* Ti3Pt4 (space group #139), -0.8% uniaxial strain along [100]: MEAM (force field) E_strain 0.125 meV per atom, uniaxial tensile stress (negative in compression) -0.295 GPa
* GaAlAs2 (space group #156), +1% biaxial strain in the (0001) plane: SCAN E_strain 2.445 meV per atom, mean in-plane stress (negative in compression) 1.727 GPa
* 4H-SiC (space group #186), -1.5% biaxial strain in the (11-20) plane: r2SCAN E_strain 8.630 meV per atom, mean in-plane stress (negative in compression) -9.003 GPa
* tiemannite (HgSe), -1% biaxial strain in the (111) plane: WC E_strain 1.532 meV per atom, mean in-plane stress (negative in compression) -0.818 GPa
* IrPdCuGa (space group #216), -1% biaxial strain in the (001) plane: PET-MAD-S 1.6 (machine-learned potential) E_strain 1.261 meV per atom, mean in-plane stress (negative in compression) -1.408 GPa
* AlBN2 (space group #31), -1% biaxial strain in the (001) plane: PET-MAD-S 1.6+D3(BJ) (machine-learned potential) E_strain 3.034 meV per atom, mean in-plane stress (negative in compression) -6.229 GPa
* Si2Ge3C (space group Imm2), +0.5% biaxial strain in the (001) plane: HSE06 E_strain 0.550 meV per atom, mean in-plane stress (negative in compression) 0.985 GPa
* Cs2BaCaZnSe4 (space group #8), +2% biaxial strain in the (010) plane: PBEsol E_strain 2.432 meV per atom, mean in-plane stress (negative in compression) 0.536 GPa
* D022 NbPd3 (space group #139), +1.8% shear strain between [110] and [001]: PET-MAD-S 1.6 (machine-learned potential) E_strain 1.570 meV per atom, shearing stress 1.850 GPa
* Ba2GaNbO6 (space group #225), +1.5% biaxial strain in the (111) plane: r2SCAN E_strain 6.561 meV per atom, mean in-plane stress (negative in compression) 5.217 GPa
* zinc-blende ZnSe (space group F-43m), +1.5% uniaxial strain along [001]: PET-OMat-S (machine-learned potential) E_strain 0.884 meV per atom, uniaxial tensile stress (negative in compression) 0.781 GPa
* rhombohedral BaBiO3 (space group #148), +2.25% shear strain between [1-100] and [0001]: r2SCAN (remark: doubtful: the cells may differ in a second way, such as a distortion that only some of them made, so their differences needn't come from the stated change) E_strain 0.302 meV per atom, shearing stress 0.799 GPa
* CdCN2 (space group #166), +0.8% biaxial strain in the (11-20) plane: SevenNet-l3i5+D3(BJ) (machine-learned potential) E_strain 0.837 meV per atom, mean in-plane stress (negative in compression) 1.252 GPa
* Hg3ZnS2Te2 (space group #25), +2.4% biaxial strain in the (001) plane: LDA E_strain 4.755 meV per atom, mean in-plane stress (negative in compression) 1.144 GPa
* CdHgSTe (space group #160), -3.6% biaxial strain in the (10-10) plane, other dimensions held: HSE06 E_strain 28.68 meV per atom, mean in-plane stress (negative in compression) -4.513 GPa
* wurtzite CdS (space group #186), +2% uniaxial strain along [0001], other dimensions held: MACE-MPA-0 (machine-learned potential) E_strain 2.835 meV per atom, uniaxial tensile stress (negative in compression) 1.715 GPa
* Sr2ZnO3 (space group #62), -1% biaxial strain in the (100) plane: PBEsol E_strain 1.418 meV per atom, mean in-plane stress (negative in compression) -1.600 GPa
* Al2BP3 (space group #156), +3% uniaxial strain along [0001]: r2SCAN E_strain 10.77 meV per atom, uniaxial tensile stress (negative in compression) 6.555 GPa
* MgHgSe2 (space group #122), +1% uniaxial strain along [001]: TM E_strain 0.180 meV per atom, uniaxial tensile stress (negative in compression) 0.218 GPa
* BN (space group F-43m), +3.6% uniaxial strain along [001]: PET-OMAD-S (machine-learned potential) E_strain 15.14 meV per atom, uniaxial tensile stress (negative in compression) 23.49 GPa
* LiYS2 (space group #141), +1.6% biaxial strain in the (001) plane, other dimensions held: mBEEF E_strain 5.237 meV per atom, mean in-plane stress (negative in compression) 2.596 GPa
* beta-Al2TiO5, -2% uniaxial strain along [001]: rigid-ion Morse (force field) (remark: doubtful: it relaxed to a cell whose proportions differ from the given one's by over 8%) E_strain 2.272 meV per atom, uniaxial tensile stress (negative in compression) -3.682 GPa
* BAlAs2 (space group #25), -1.5% biaxial strain in the (001) plane: SCAN+rVV10 E_strain 4.863 meV per atom, mean in-plane stress (negative in compression) -2.962 GPa
* CoBi2O6 (space group #162), +2.4% uniaxial strain along [0001]: PBEsol E_strain 1.011 meV per atom
* SrTiF6 (space group #166), -2.25% biaxial strain in the (0001) plane, other dimensions held: r2SCAN E_strain 7.710 meV per atom, mean in-plane stress (negative in compression) -4.615 GPa
* CdZn3S3Te (space group Cm), +3% uniaxial strain along [100]: WC E_strain 3.794 meV per atom, uniaxial tensile stress (negative in compression) 1.786 GPa
* chalcopyrite ZnSiP2, +2% biaxial strain in the (100) plane: r2SCAN E_strain 7.068 meV per atom, mean in-plane stress (negative in compression) 3.040 GPa
* RuN2 (space group Pnnm), +3% uniaxial strain along [001]: PBEsol E_strain 9.272 meV per atom, uniaxial tensile stress (negative in compression) 11.04 GPa
* CsH2N (space group #8), -1% biaxial strain in the (100) plane: r2SCAN E_strain 0.238 meV per atom, mean in-plane stress (negative in compression) -0.210 GPa
* BaCa3S4 (space group #65), +4.5% shear strain between [001] and [100]: PET-MAD-S 1.6 (machine-learned potential) E_strain 7.925 meV per atom, shearing stress 2.194 GPa
* InAl5AsSb5 (space group #156), +3% biaxial strain in the (11-20) plane, other dimensions held: TM E_strain 20.56 meV per atom, mean in-plane stress (negative in compression) 3.609 GPa
* chalcopyrite BeSiN2, -0.75% biaxial strain in the (100) plane: r2SCAN E_strain 1.435 meV per atom, mean in-plane stress (negative in compression) -3.416 GPa